Computed values

formula, symmetry, system, theory, remark, magnetic moment per atom [μB per atom]
HfFe4Pt, F-43m, spins parallel, BEEF-vdW, -, 1.4
MnO4Rh, "P21, #4", -, HSE06+D3(BJ), doubtful, 0.3
Al4Mn3, "I4/mmm, #139", -, PBEsol, -, 0.1
MoPt2S8V, "P2, #3", -, rev-vdW-DF2, -, 0.1